DFT results

DFT (r2SCAN) gives Sr$_2$Ir$_4$AlSi$_3$ (strontium iridium aluminum silicide) [P$\bar{4}$m2] a plasma frequency of 4.06 eV, a rms Fermi velocity of 5.49 ×10⁵ m/s, a resistivity times mean free path of 16.7 ×10⁻¹⁶ Ω m², a lowest plasma frequency of 3.15 eV, a highest plasma frequency of 4.44 eV and a resistivity times mean free path along best axis of 13.9 ×10⁻¹⁶ Ω m².
DFT (r2SCAN) gives LaGaOS2 [Pbcm] an electron density of states mass of 0.94 m_e, an effective density of conduction states at 300 K of 2.3e+19 per cm³, a distance to the next conduction band of 0.37 eV, a hole mass of 1.5 m_e, a hole density of states mass of 3.0 m_e and an effective density of valence states at 300 K of 1.3e+20 per cm³.
r2SCAN+rVV10 shifted to the HSE06 gap predicts that Sr2ZnBr6 [P21/c] has a refractive index at 589 nm (at 12° from a) of 1.94, a refractive index at 589 nm (along b) of 1.95 and a refractive index at 589 nm (at 22° from c) of 1.95.
r2SCAN+rVV10 gives CsNb$_2$PS$_{10}$ [Pc] an electron effective mass of 5.80 m_e.